Simulation summary

r²SCAN+rVV10 run on CsK2TeCl in Cmcm finished: field gradient Vzz (Cs) = -4.03 ×10²¹ V/m², field gradient's asymmetry (Cs) = 0.59, quadrupole coupling size (Cs) = 0.334 MHz, highest NQR line (Cs) = 0.069 MHz, field gradient Vzz (K) = -1.56 ×10²¹ V/m², field gradient's asymmetry (K) = 0.21
r²SCAN+rVV10 run on BaAg2SiSe2S2 in C2 finished: elastic constant (C44) = 20.9 GPa, elastic constant (C55) = 16.1 GPa, elastic constant (C66) = 13.6 GPa, elastic constant (C15) = -12.7 GPa, elastic constant (C25) = -4.3 GPa, elastic constant (C35) = -10.4 GPa